Simulation summary

Crystal  System  Theory  Remark  ΔEB(O 1s, initial state) with respect to the pristine-film O average [eV]  O 1s binding energy shift without final-state effects, relative to the same atom in the absence of the defect [eV]
amorphous Ga-Zn-O with Ga:Zn = 1:1  O atom (bonded to 2 Ga and 1 Zn; 3.00 Å from the defect) at an O vacancy (charge 0; the missing O was bonded to 1 Ga and 3 Zn; nearest metals Zn at 1.5 Å, Ga at 1.7 Å, Zn at 1.8 Å, Zn at 2.5 Å and Ga at 3.3 Å)  r2SCAN  not checked against measurements; a learned potential made the glass; with the core hole its sign may differ  0.05  -0.11
amorphous In-Ga-Zn-O (In:Ga:Zn = 1:1:2)  O atom (bonded to 3 In and 1 Zn; 3.81 Å from the defect) at an O vacancy holding one H (charge +1; as H on metal; the missing O was bonded to 1 In, 1 Ga and 1 Zn; nearest metals Ga at 1.6 Å, In at 2.1 Å, Zn at 2.4 Å, Zn at 3.2 Å and Zn at 3.3 Å)  r2SCAN  not checked against measurements; a learned potential made the glass; without the cell's charged background, about 0.2 eV higher per unit of positive charge; with the core hole its sign may differ  -0.02  0.18